Computed values

Crystal & Case & Theory & Remark & Result \\
\hline
breaking of the Si-N bond by F⁻(aq) in silicon nitride modeled as the cluster Si(OH)$_3$-NHSiH$_3$ & no further explicit waters, etchant at 1 mol/L, associative path & ωB97M-V/C-PCM//B3LYP-D4 & this method missed its lab check; with so few waters the separated reactants lie too high, so the etchant seems too reactive & ΔG(separated reactants → reactant complex) at 25 °C -35.6 kJ/mol; Gibbs free energy change at 25 °C from the separated reactants to transition state 1 (Si-F bond-forming step) -16.5 kJ/mol; Gibbs free energy change for forming the intermediate adduct from the separated reactants at 25 °C -42.7 kJ/mol; Gibbs free energy ΔG at 25 °C of the second transition state, in which the Si–N bond breaks and H is transferred, referenced to infinitely separated reactants 29.8 kJ/mol; G(product complex) − G(separated reactants) at 25 °C -35.5 kJ/mol \\
hydrolytic Si–Br bond cleavage by aqueous acid (H$_3$O⁺) in the Si(SiH$_3$)$_3$–Br cluster model of halogen-etched Si & 1 M etchant, 3 more waters treated explicitly, associative channel & DLPNO-CCSD(T)/CBS//B3LYP-D4 plus ωB97M-V/SMD solvation & this method missed its lab check; a structure keeps a stray imaginary mode; probably too high, as the hydronium must stay beside the bond & ΔG(separated reactants → reactant complex) at 25 °C 37.3 kJ/mol \\
aqueous W-O scission with NH$_3$ as the etching species (WO$_2$(OH)-OWO$_2$OH cluster for WO$_3$) & explicit solvation by 3 further H2O, 1 mol dm⁻³ etchant, mechanism in which the metal first coordinates the new ligand & LC-ωPBE-D3(BJ)/SMD//B3LYP-D4 & this method missed its lab check; includes the metal's uptake of water; the metal may hold too few waters; forms with a further bridge, which can be much lower, were left out & ΔG(separated reactants → reactant complex) at 25 °C -54.9 kJ/mol; ΔG at 25 °C from the separated reactants to the first transition state (W–N bond formation with hydrogen transfer) 19.4 kJ/mol; ΔG(separated reactants → intermediate) at 25 °C, with the bond still intact and a new ligand other than water on the metal -52.8 kJ/mol; Gibbs energy at 25 °C of the second transition state, where the tungsten–oxygen bond breaks, referenced to infinitely separated reactants 2.2 kJ/mol; G(product complex) − G(separated reactants) at 25 °C -33.4 kJ/mol \\
wet-etch step in which HF in water breaks the Si-C bond of the SiC or SiCO model cluster SiF$_3$-CH(SiH$_3$)$_2$ & 1 M etchant, 3 more waters treated explicitly, associative channel & ωB97M-V/C-PCM//B3LYP-D4 & this method missed its lab check & ΔG(separated reactants → reactant complex) at 25 °C 36.0 kJ/mol; ΔG at 25 °C from the separated reactants to the first transition state (Si–F bond formation with hydrogen transfer) 39.7 kJ/mol; Gibbs free energy change for forming the intermediate adduct from the separated reactants at 25 °C 24.1 kJ/mol; Gibbs energy of the second transition state relative to the separated reactants (Si-O forms, Si-C breaks and 2 H transfers, 25 °C) 155.8 kJ/mol; G(product complex) − G(separated reactants) at 25 °C -46.9 kJ/mol \\
InF$_2$(H$_2$O)–OIn(OH)$_2$(H$_2$O) + H$_3$O⁺(aq) (In–O acid hydrolysis, In$_2$O$_3$ cluster model) & microsolvated by 3 additional H2O, c(etchant) = 1 mol/L, bond hydrolysis & ωB97M-V/C-PCM//B3LYP-D4 & this method missed its lab check; includes the metal's uptake of water; the metal may hold too few waters; forms with a further bridge, which can be much lower, were left out & ΔG(separated reactants → reactant complex) at 25 °C -113.3 kJ/mol; ΔG‡ (In–O cleavage, 25 °C, vs. separated reactants) -51.4 kJ/mol; G(product complex) − G(separated reactants) at 25 °C -61.4 kJ/mol \\
aqueous cleavage of the Si-O bond of Si(OH)2-O in the ring Si(OH)2O(SiH2O)4 (a cluster model of SiO2) by acid hydrolysis with H3O⁺ & 1 M etchant, 3 more waters treated explicitly, associative channel & r²SCAN-D4/SMD//B3LYP-D4 & this method missed its lab check; probably too high, as the hydronium must stay beside the bond & ΔG(separated reactants → reactant complex) at 25 °C 23.3 kJ/mol; Gibbs free energy change at 25 °C from the separated reactants to transition state 1 (Si-O bond-forming step) 72.5 kJ/mol; ΔG(INT1, adduct) at 25 °C relative to separated reactants 72.7 kJ/mol; Gibbs free energy of the second transition state (H transfer) relative to the separated reactants at 25 °C 82.3 kJ/mol; relative Gibbs energy of the adduct INT2 (25 °C, separated reactants as zero) 81.7 kJ/mol; ΔG‡(TS3) relative to separated reactants (Si–O scission + 2 H transfers, 25 °C) 80.4 kJ/mol \\
hydrolytic splitting of the silicon–oxygen bond of Si(CH$_3$)$_3$-OSi(CH$_3$)$_3$ with water as solvent & 3 additional explicit water molecules, pure water, direct pathway without an adduct & ωB97M-V/SMD//B3LYP-D4 & this method missed its lab check & ΔG(separated reactants → reactant complex) at 25 °C 21.0 kJ/mol; Gibbs free energy of the transition state (Si–O formation, Si–O cleavage and 4 H transfers) relative to the separated reactants at 25 °C 162.8 kJ/mol; G(product complex) − G(separated reactants) at 25 °C 30.0 kJ/mol \\
the aqueous oxidation of the Si-H bond of Si(SiH3)2(OH)-H (a cluster model of silicon) by peracetic acid & 3 further explicit waters, etchant at 1 mol/L, multistep oxidation & ωB97M-V/C-PCM//B3LYP-D4 & this method missed its lab check & ΔG(separated reactants → reactant complex) at 25 °C 21.5 kJ/mol; Gibbs free energy change at 25 °C from the separated reactants to transition state 1 (Si-O bond-forming step) 86.2 kJ/mol; ΔG(INT1, adduct) at 25 °C relative to separated reactants 77.4 kJ/mol; Gibbs free energy of TS2 (2 H transfers) relative to the separated reactants at 25 °C 79.9 kJ/mol; relative Gibbs energy of the adduct INT2 (25 °C, separated reactants as zero) 28.8 kJ/mol; Gibbs energy of the third transition state relative to the separated reactants (H-O forms, Si-H breaks, O-O breaks and 3 H transfers, 25 °C) 106.1 kJ/mol \\
the aqueous cleavage of the Ge-Ge bond of Ge(GeH3)(OH)2-GeH3 (a cluster model of germanium) by two HF & 3 further explicit waters, etchant at 1 mol/L, its parts already together, associative path & ωB97M-V/C-PCM//B3LYP-D4 & this method missed its lab check & ΔG(separated reactants → reactant complex) at 25 °C 29.0 kJ/mol; Gibbs free energy change for forming the intermediate adduct from the separated reactants at 25 °C 54.8 kJ/mol; G(TS2) − G(separated reactants) for Ge–Ge breaking with 3 H transfers at 25 °C 152.5 kJ/mol; G(product complex) − G(separated reactants) at 25 °C 4.4 kJ/mol \\
the aqueous cleavage of the Ge-N bond of Ge(OH)3-NHGeH3 (a cluster model of germanium oxynitride) by H3PO4 & 3 further explicit waters, etchant at 1 mol/L, associative path & LC-ωPBE-D3(BJ)/SMD//B3LYP-D4 & this method missed its lab check & ΔG(separated reactants → reactant complex) at 25 °C -4.0 kJ/mol; Gibbs free energy change at 25 °C from the separated reactants to transition state 1 (Ge-O bond-forming step) 8.1 kJ/mol; Gibbs free energy change for forming the intermediate adduct from the separated reactants at 25 °C -24.9 kJ/mol; Gibbs energy at 25 °C of the second transition state, where the germanium–nitrogen bond breaks, referenced to infinitely separated reactants 18.7 kJ/mol; G(product complex) − G(separated reactants) at 25 °C -37.0 kJ/mol \\
aqueous Si-Ge scission with HF as the etching species (SiH(GeH$_3$)F-GeH$_3$ cluster for SiGe) & 1 M etchant, 3 more waters treated explicitly, associative channel & PBE0-D3(BJ)/SMD//B3LYP-D4 & this method missed its lab check & ΔG(separated reactants → reactant complex) at 25 °C 29.9 kJ/mol; ΔG at 25 °C from the separated reactants to the first transition state (Si–F bond formation with hydrogen transfer) 31.2 kJ/mol; ΔG(INT1, adduct) at 25 °C relative to separated reactants 27.5 kJ/mol; Gibbs energy at 25 °C of the second transition state, where the silicon–germanium bond breaks, referenced to infinitely separated reactants 75.9 kJ/mol; free energy of intermediate 2, with the bond cleaved and a new group on the centre, relative to the isolated reactants at 25 °C 63.6 kJ/mol; ΔG(TS3, H transfer) vs. separated reactants at 25 °C 87.8 kJ/mol \\
hydrolysis by H2O(l) of the Si–N linkage in hydrogen-rich nitride or polysilazane modeled as the SiH$_3$-NHSiH$_3$ cluster & in neat water with 3 additional explicit waters, associative route & DLPNO-CCSD(T)/CBS//B3LYP-D4 plus ωB97M-V/SMD solvation & this method missed its lab check & ΔG(separated reactants → reactant complex) at 25 °C 24.3 kJ/mol; Gibbs free energy of the first transition state (Si-O bond formation and 4 H transfers) relative to the separated reactants at 25 °C 110.4 kJ/mol; ΔG(INT1, adduct) at 25 °C relative to separated reactants 13.5 kJ/mol; G$_{rel}$(TS2) at 25 °C (Si–O bond making, isolated reactants = 0) 96.5 kJ/mol; relative Gibbs energy of the adduct INT2 (25 °C, separated reactants as zero) 83.5 kJ/mol; G(product complex) − G(separated reactants) at 25 °C -3.3 kJ/mol \\
rupture of the Ge–Si linkage of Ge(SiH$_3$)(OH)$_2$-SiH$_3$ (a molecular model of SiGe) on attack by HF together with CH3COOH in water & 1 M pre-complexed etchant, +3 explicit H2O, associative route & ωB97M-V/SMD//B3LYP-D4 & this method missed its lab check & ΔG(separated reactants → reactant complex) at 25 °C 29.4 kJ/mol; Gibbs free energy of the first transition state (Ge-F bond formation and 2 H transfers) relative to the separated reactants at 25 °C 75.8 kJ/mol; Gibbs free energy change for forming the intermediate adduct from the separated reactants at 25 °C 48.2 kJ/mol; Gibbs free energy ΔG at 25 °C of the second transition state, in which the Ge–Si bond breaks and H is transferred, referenced to infinitely separated reactants 140.1 kJ/mol; G(product complex) − G(separated reactants) at 25 °C -21.3 kJ/mol \\
the aqueous cleavage of the Si-N bond of Si(NH2)2F-NHSiH3 (a cluster model of silicon nitride) by HF2⁻ & 2 further explicit waters, etchant at 1 mol/L, associative path & PBE0-D3(BJ)/SMD//B3LYP-D4 & this method missed its lab check & ΔG(separated reactants → reactant complex) at 25 °C 18.0 kJ/mol; Gibbs free energy change at 25 °C from the separated reactants to transition state 1 (Si-F bond-forming step) 47.3 kJ/mol; ΔG(INT1, adduct) at 25 °C relative to separated reactants 9.7 kJ/mol; Gibbs free energy of TS2 (2 H transfers) relative to the separated reactants at 25 °C 9.3 kJ/mol; relative Gibbs energy of the adduct INT2 (25 °C, separated reactants as zero) -27.0 kJ/mol; ΔG‡ for Si-F bond formation via TS3 measured from the separated reactants at 25 °C 37.1 kJ/mol \\
aqueous Sc-O scission with HF as the etching species (Sc(OH)$_2$(H$_2$O)-OSc(OH)$_2$(H$_2$O) cluster for Sc$_2$O$_3$) & explicit solvation by 3 further H2O, 1 mol dm⁻³ etchant, mechanism in which the metal first coordinates the new ligand & PBE0-D3(BJ)/SMD//B3LYP-D4 & this method missed its lab check; includes the metal's uptake of water; the metal may hold too few waters; forms with a further bridge, which can be much lower, were left out & ΔG(separated reactants → reactant complex) at 25 °C -64.7 kJ/mol; Gibbs free energy change at 25 °C from the separated reactants to transition state 1 (Sc-F bond-forming step) -31.4 kJ/mol; G(first intermediate) − G(separated reactants) at 25 °C (intermediate with the bond intact and a new non-water group on the metal) -100.3 kJ/mol; Gibbs free energy of TS2 (2 H transfers) relative to the separated reactants at 25 °C -63.8 kJ/mol; ΔG(separated reactants → Int2) at 25 °C, with the bond still intact and a new ligand other than water on the metal -63.7 kJ/mol; free energy of the third transition state (Sc-O bond breaking) with respect to the isolated reactants at 25 °C -52.0 kJ/mol \\
the aqueous cleavage of the Si-O bond of Si(OSiH3)2(CH3)-OSiH3 (a cluster model of a low-k organosilicate) by HF2⁻ with NH4⁺ & 3 further explicit waters, etchant at 1 mol/L, its parts already together, associative path & r²SCAN-D4/SMD//B3LYP-D4 & this method missed its lab check & ΔG(separated reactants → reactant complex) at 25 °C 28.9 kJ/mol; Gibbs free energy change for forming the intermediate adduct from the separated reactants at 25 °C 55.4 kJ/mol; G(product complex) − G(separated reactants) at 25 °C 32.1 kJ/mol \\
the aqueous oxidation of the Si-Si bond of Si(OH)3-SiH3 (a cluster model of silicon) by HO2⁻ & 1 further explicit water, etchant at 1 mol/L, multistep oxidation & ωB97M-V/C-PCM//B3LYP-D4 & this method missed its lab check; with so few waters the separated reactants lie too high, so the etchant seems too reactive & ΔG(separated reactants → reactant complex) at 25 °C -27.6 kJ/mol; Gibbs free energy change at 25 °C from the separated reactants to transition state 1 (Si-O bond-forming step) -8.6 kJ/mol; Gibbs free energy change for forming the intermediate adduct from the separated reactants at 25 °C -26.0 kJ/mol; relative Gibbs energy of TS2 at 25 °C (forming Si-O, breaking Si-Si and O-O, transferring H, separated reactants = 0) -1.7 kJ/mol; G(product complex) − G(separated reactants) at 25 °C -567.8 kJ/mol \\
hydrolytic cleavage of the silicon–carbon bond in Si(CH$_2$SiH$_3$)$_2$(OH)-CH$_2$SiH$_3$ (a molecular model for SiC or SiCO) by H$_3$O⁺ in aqueous acid & 1 M etchant, +3 explicit H2O, dissociative route & PBE0-D3(BJ)/SMD//B3LYP-D4 & this method missed its lab check; probably too high, as the hydronium must stay beside the bond & ΔG(separated reactants → reactant complex) at 25 °C 18.7 kJ/mol; free energy of TS1 (H transfer) relative to isolated reactants at 25 °C 148.9 kJ/mol; ΔG(IM1) vs. separated reactants (bond intact, 25 °C) 129.1 kJ/mol; Gibbs energy of the second reaction intermediate referenced to the infinitely separated reactants (after bond scission, with no group in its place, 25 °C) 113.1 kJ/mol; Gibbs energy of the third intermediate relative to the separated reactants (with the bond broken and nothing in its place, 25 °C) 107.8 kJ/mol; G(product complex) − G(separated reactants) at 25 °C -49.9 kJ/mol \\
Si etch reaction in which HF$_2$⁻(aq) accompanied by NH$_4$⁺(aq) cleaves the Si-Si bond of the model cluster Si(SiH$_3$)F$_2$-SiH$_3$ & 1 M pre-complexed etchant, +3 explicit H2O, associative route & r²SCAN-D4/SMD//B3LYP-D4 & this method missed its lab check & ΔG(separated reactants → reactant complex) at 25 °C 22.0 kJ/mol; Gibbs free energy change at 25 °C from the separated reactants to transition state 1 (Si-F bond-forming step) 22.5 kJ/mol; ΔG(INT1, adduct) at 25 °C relative to separated reactants -1.8 kJ/mol; free energy of intermediate 2, with the bond cleaved and a new group on the centre, relative to the isolated reactants at 25 °C 53.4 kJ/mol; ΔG(INT3) vs. separated reactants (bond broken, new group on the center, 25 °C) 30.6 kJ/mol; G(product complex) − G(separated reactants) at 25 °C -124.5 kJ/mol \\
aqueous cleavage of the B-N bond of B(NH2)(OH)-NHB(NH2)2 (a cluster model of boron nitride) by acid hydrolysis with H3O⁺ & 1 M etchant, 3 more waters treated explicitly, associative channel & r²SCAN-D4/SMD//B3LYP-D4 & this method missed its lab check & ΔG(separated reactants → reactant complex) at 25 °C -10.5 kJ/mol; Gibbs free energy change at 25 °C from the separated reactants to transition state 1 (B-O bond-forming step) 13.3 kJ/mol; ΔG(INT1, adduct) at 25 °C relative to separated reactants -4.9 kJ/mol; Gibbs free energy of TS2 (2 H transfers) relative to the separated reactants at 25 °C -8.3 kJ/mol; relative Gibbs energy of the adduct INT2 (25 °C, separated reactants as zero) -34.2 kJ/mol; free energy at 25 °C of the third activated complex (3 hydrogen transfers) with the separated reactants taken as zero -1.4 kJ/mol \\
aqueous cleavage of the B-O bond of [B(OH)3-OSiH3]⁻ (a cluster model of borosilicate glass) by H3PO4 & 1 M etchant, +3 explicit H2O, dissociative route & ωB97M-V/C-PCM//B3LYP-D4 & this method missed its lab check & ΔG(separated reactants → reactant complex) at 25 °C -23.5 kJ/mol; Gibbs energy of the first transition state relative to the separated reactants (B-O breaks, 25 °C) -11.4 kJ/mol; ΔG(separated reactants → intermediate) for bond cleavage without replacement at 25 °C -52.0 kJ/mol; G$_{rel}$(TS2) at 25 °C (B–O bond making, isolated reactants = 0) -12.5 kJ/mol; G(product complex) − G(separated reactants) at 25 °C -16.2 kJ/mol \\
solution-phase oxidation by HO$_2$⁻ of the Si–Si linkage in SiH$_2$(OH)–Si(OH)$_3$ (a cluster mimicking silicon, with water as solvent) & explicit solvation by 3 extra waters, 1 molar etchant, oxidation in more than one elementary step & r²SCAN-D4/SMD//B3LYP-D4 & this method missed its lab check & ΔG(separated reactants → reactant complex) at 25 °C -27.0 kJ/mol; ΔG at 25 °C from the separated reactants to the first transition state (Si–O bond formation with hydrogen transfer) -6.9 kJ/mol; Gibbs free energy change for forming the intermediate adduct from the separated reactants at 25 °C -19.3 kJ/mol; relative Gibbs energy of TS2 at 25 °C (forming Si-O, breaking Si-Si and O-O, transferring H, separated reactants = 0) -12.8 kJ/mol; G(product complex) − G(separated reactants) at 25 °C -599.7 kJ/mol \\
Ge-H scission by HF (aq., Ge(SiH$_3$)F$_2$-H cluster for SiGe) & 1 M etchant, 3 more waters treated explicitly, associative channel & PBE0-D3(BJ)/SMD//B3LYP-D4 & this method missed its lab check & ΔG(separated reactants → reactant complex) at 25 °C 25.6 kJ/mol; ΔG at 25 °C from the separated reactants to the first transition state (Ge–F bond formation with hydrogen transfer) 23.3 kJ/mol; Gibbs free energy change for forming the intermediate adduct from the separated reactants at 25 °C 22.3 kJ/mol; Gibbs energy change from the separated reactants to transition state 2 (Ge–H bond scission accompanied by hydrogen transfer) at 25 °C 111.9 kJ/mol; G(product complex) − G(separated reactants) at 25 °C 5.5 kJ/mol \\
aqueous Si-O scission with H$_3$PO$_4$ as the etching species (Si(OH)$_2$F-OSiH$_3$ cluster for SiO$_2$) & 1 M etchant, 3 more waters treated explicitly, associative channel & ωB97M-V/C-PCM//B3LYP-D4 & this method missed its lab check & ΔG(separated reactants → reactant complex) at 25 °C 13.5 kJ/mol; Gibbs free energy change at 25 °C from the separated reactants to transition state 1 (Si-O bond-forming step) 30.9 kJ/mol; Gibbs free energy change for forming the intermediate adduct from the separated reactants at 25 °C 34.0 kJ/mol; Gibbs free energy ΔG at 25 °C of the second transition state, in which the Si–O bond breaks and H is transferred, referenced to infinitely separated reactants 73.3 kJ/mol; G(product complex) − G(separated reactants) at 25 °C 22.7 kJ/mol \\